F adatom on Cu(111), 2.0 × 10¹⁴ F atoms/cm², lowest-energy position / RPBE on rescaled rev-vdW-DF2 geometries (remark: the same calculation in rev-vdW-DF2 missed its lab check on pure metals) / adsorption energy (F taken from gaseous HF minus ½ H2, negative if exothermic): -0.06 eV
Ru(0001) whose terrace holds 1.0 Cl atoms per nm², etch step *RuOCl2 + *Cl → RuOCl3(g) (the Ru is an adatom, and takes Cl from the terrace), 1.01 nm² surface cell / r²SCAN+rVV10 (remark: the open-shell product is less sure) / ZPE(separated products) − ZPE(reactants): -0.03 eV
low-density a-InGaZnO4 (ρ = 5.53 g/cm³), O atom (bonded to 1 In and 2 Ga; 3.79 Å from the defect) at an O vacancy holding two H (charge +2; as one H on metal and a hydroxyl; the missing O was bonded to 2 In, 1 Ga and 1 Zn; nearest metals Ga at 1.7 Å, Zn at 2.0 Å, In at 2.6 Å, In at 2.9 Å and Ga at 3.1 Å) / HSE06 on r²SCAN geometries (remark: such values missed their lab check; a learned potential made the glass) / C_Q (e²qQ/h) of ¹⁷O: 5.69 MHz
hydroxylated (101) face of α-cristobalite (SiO2) bearing 4.9 Q³ silanols per nm², etch step (*O)3Si(CH3) + HF(g) + H2O(g) → (*O)2SiF(CH3) + *OH + H2O(g) (HF breaking the Si-O back bond, with H2O as the proton's relay), 1.63 nm² surface cell / r²SCAN+rVV10 / change in outward dipole moment per cell after the reaction step and removal of any gaseous product, relative to the surface before the step: 0.13 e Å
Si, Al–vacancy defect pair (AlSi–VSi), M_tot = 2 μ_B at q = -1, M_tot = 1 μ_B at q = -2 / r2SCAN meta-GGA (remark: the spin is unsure; it has rearranged away from the named sites; such values missed their lab check) / Franck–Condon relaxation energy in charge state -1 after a vertical transition from charge state -2: 0.03 eV / electron–phonon coupling strength (Huang–Rhys factor) in charge state -1, from the geometry of charge state -2: 1.3 / effective phonon energy ħΩ in charge state -1, along the -1/-2 configuration coordinate: 26 meV / Franck–Condon relaxation energy in charge state -2 after a vertical transition from charge state -1: 0.03 eV / electron–phonon coupling strength (Huang–Rhys factor) in charge state -2, from the geometry of charge state -1: 1.2 / effective phonon energy ħΩ in charge state -2, along the -1/-2 configuration coordinate: 26 meV
ZnO, Mg–vacancy defect pair (MgZn–VZn), charge 0, spin 1, about C1 symmetry, nucleus: Mg with 4 O at 1.89 to 1.98 Å, part of the defect, 3.33 Å from the atom with the most spin / PBEsol on HSE06 geometries (remark: the isotropic part lacks core polarization) / isotropic part of the ²⁵Mg hyperfine tensor: 0.24 MHz / magnesium-25 anisotropic HFCC b defined by A∥ = a_iso + 2b: -0.03 MHz
Ga(NMe2)3 adsorbed on bare bixbyite In2O3(111), non-dissociative adsorption, θ = 0.56 nm⁻² / r²SCAN+rVV10 (remark: the gap nearly closes, so it's sensitive to the cell and method) / energy cost of deforming the surface to its adsorbed geometry: 0.59 eV / E_def(adsorbate): 1.45 eV / interaction energy between the distorted adsorbate and distorted surface: -5.60 eV / ΔE_c,nl on adsorption (nonlocal dispersion term): -0.84 eV
oxidative attack of HO2⁻ on the Si–Si bond of the SiH2(OH)–SiH(SiH3)2 cluster model of Si in water, 3 additional explicit water molecules, 1 M etchant, stepwise oxidation / ωB97M-V/SMD//B3LYP-D4 (remark: this method missed its lab check) / ΔG of the reactant complex vs. separated reactants (25 °C): -11.2 kJ/mol / ΔG of TS1 for Si-O bond formation at 25 °C with respect to the separate reactants: 17.6 kJ/mol / Gibbs free energy change for forming the intermediate adduct from the separated reactants at 25 °C: -2.0 kJ/mol / TS2 free energy relative to the sum of the isolated reactants (Si-O forms as Si-Si and O-O break with H transfer, T = 25 °C): 7.4 kJ/mol / Gibbs free energy change from the separated reactants to the product complex at 25 °C: -524.7 kJ/mol